Computed values

threefold-coordinated oxygen vacancy adjacent to Sc in HfO<sub>2</sub> at Δμ(O) = −3 eV; r²SCAN (Freysoldt); relaxation energy E<sub>rel</sub> of the first electron: 1.06 eV; optical detrapping energy of the first captured electron: 2.55 eV; E<sub>b</sub>: 0.863 eV